Computed values

At the r2SCAN with HSE06 band edges level, Ca-site Li (Li_Ca) in Ba2 Ca1 F6 in Immm (remark: further charges may be stable) shows a transition level ε(0/-) measured from the VBM of 2.67 eV and a transition level ε(0/-) measured down from the CBM of 5.99 eV.
At the r2SCAN with HSE06 band edges level, Th-site Y (Y_Th) in F1 N1 Th1 in R-3m (in the growth that favours it most) shows an E_form at the VBM (q = 0) of 2.02 eV and an E_form at the VBM (q = -1) of 2.06 eV.
At the r2SCAN+rVV10 level, a (111) slab of vacancy-ordered double perovskite Cs2TeBr6 (outermost layer CsBr3, subsurface Te, from the bulk band edges) shows a VBM depth below vacuum of 6.05 eV.
At the DFT-r2SCAN level, antiperovskite Cr3AsN shows a net magnetization of 0.21 Bohr magnetons per atom.
According to DFT-r2SCAN, the (010) surface of TiNi2Cu in Pmmn (ending in half a plane of Ni over TiCu) has an average surface stress (fxx + fyy)/2 (positive in tension) of 1.8 N/m.
At the r2SCAN+rVV10 level, a (130) slab of As4 Ca3 in Fdd2 (outermost layer Ca (out of 3 Ca), subsurface half a layer of As and 2 As, from the bulk band edges) shows a VBM depth below vacuum of 3.68 eV.
At the r2SCAN+U level, a neutral vacant Co site (Vac_Co) in Co1 O14 S2 Te2 Y2 in P-1 (Co-rich) shows an E_f of 4.46 eV.
According to r2SCAN+rVV10, a randomly mixed alloy of PbSe1−xSx (x = 0.622) in Fm-3m has a ⟨dNN(Pb–Se)⟩ of 3.05 Å and a ⟨dNN(Pb–S)⟩ of 2.99 Å.
According to DFT-r2SCAN, the (10-14) surface of FeTi2(PO4)3 in R-3c (ending in O over TiO) has a sphere-integrated magnetisation of the outermost titanium atoms of 0.63 Bohr magnetons and a sphere-integrated magnetisation of the outermost iron atoms of 3.32 Bohr magnetons.
According to r2SCAN with HSE06 band edges, a vacant O site (Vac_O) in Ba5 Cl1 O15 Re3 in P63cm (site 12d at 0.13 0.39 0.94) (remark: further charges may be stable) has a full width at half maximum of the emission band at room temperature for hole capture at charge +1 of 0.69 eV.
According to DFT-r2SCAN, the (001) surface of K3GeO3(NH2) in P-1 (ending in K over K and O) has an average surface stress (fxx + fyy)/2 (positive in tension) of 0.4 N/m.
According to r2SCAN+U, a randomly mixed alloy of (VxFe1−x)2O3 (x = 0.125) in R-3c has a ΔH_mix of 2.1 meV/atom, an alloy interaction parameter of 0.048 eV per shared site, a calculated density of 5.19 g/cc and a relative excess volume V^E/V_Vegard of 0.0 %.